Simulation summary

CaK2S4Sn (P2/m) was studied in r2SCAN+D3(BJ)-ATM, where its direction-averaged hole mass m_h (harmonic mean) equals 0.667 m_e. Within DFT-LDA, LaO6Sr2Ta (R-3) (remark: doubtful) is found to have a direction-averaged hole mass m_h (harmonic mean) of 3.090 m_e. Within LDA+U, Zn6SnO8 (Fm-3m) (remark: doubtful) is found to have a direction-averaged hole mass m_h (harmonic mean) of 0.974 m_e. Within DFT-LDA, Pb2Zn3S3Se2 (R3m) is found to have a direction-averaged hole mass m_h (harmonic mean) of 0.515 m_e. Within AM05, C6Si5Ti (P3m1) is found to have a direction-averaged hole mass m_h (harmonic mean) of 0.784 m_e. MoO6W (Pma2) was studied in r2SCAN meta-GGA (remark: doubtful), where its direction-averaged hole mass m_h (harmonic mean) equals 1.542 m_e. Cl5CsRb4 (Immm) was studied in r2SCAN+D3(BJ)-ATM (remark: doubtful), where its direction-averaged hole mass m_h (harmonic mean) equals 1.612 m_e. Within DFT (PBEsol), Al2InNP2 (Imm2) (remark: doubtful: two programs disagree under PBEsol) is found to have a direction-averaged hole mass m_h (harmonic mean) of 0.504 m_e. Al4AsPSb2 (I-42m) was studied in r2SCAN meta-GGA, where its direction-averaged hole mass m_h (harmonic mean) equals 0.245 m_e and its maximum zone-centre phonon frequency ω_max of the modelled cell equals 378.9 1/cm. Within DFT (PBEsol), AgCd2InSe2S2 (Fmm2) (remark: doubtful: the gap is so narrow that the bands may be inverted) is found to have a direction-averaged hole mass m_h (harmonic mean) of 0.262 m_e. CdHgMg2S5Zn (Cm) was studied in r2SCAN meta-GGA (remark: doubtful), where its direction-averaged hole mass m_h (harmonic mean) equals 0.546 m_e. O7Si2SrZr (C2) was studied in r2SCAN meta-GGA, where its direction-averaged hole mass m_h (harmonic mean) equals 2.696 m_e. Rb2Se4TaTl (I-42m) was studied in DFT-LDA, where its direction-averaged hole mass m_h (harmonic mean) equals 0.909 m_e. ThSeF2 (Pmmn) was studied in DFT (PBEsol), where its direction-averaged hole mass m_h (harmonic mean) equals 0.483 m_e, its Voigt–Reuss–Hill shear modulus equals 43.87 GPa, its VRH-averaged elastic modulus E equals 116.7 GPa, its isotropic Poisson ratio (VRH) equals 0.330 and its longitudinal sound velocity v_l (polycrystalline) equals 4.490 km s⁻¹. AsGa2PSe6Te2 (P1) was studied in DFT (PBEsol), where its direction-averaged hole mass m_h (harmonic mean) equals 0.258 m_e, its Voigt–Reuss–Hill shear modulus equals 11.01 GPa, its VRH-averaged elastic modulus E equals 28.49 GPa, its maximum zone-centre phonon frequency ω_max of the modelled cell equals 393.9 1/cm, its isotropic Poisson ratio (VRH) equals 0.294 and its longitudinal sound velocity v_l (polycrystalline) equals 2.748 km s⁻¹. Within DFT (PBEsol), MgSb2 (Pna2_1) is found to have a direction-averaged hole mass m_h (harmonic mean) of 0.593 m_e, a Voigt–Reuss–Hill shear modulus of 11.49 GPa, a VRH-averaged elastic modulus E of 30.90 GPa, an isotropic Poisson ratio (VRH) of 0.345 and a longitudinal sound velocity v_l (polycrystalline) of 3.409 km s⁻¹.